Computed values

DFT-LDA run on NaLiLaYTe4 (P2/m, no. 10) finished: energy of mixing from Li2LaYTe4 and Na2LaYTe4 in the P2/m structure = -1.972 meV/atom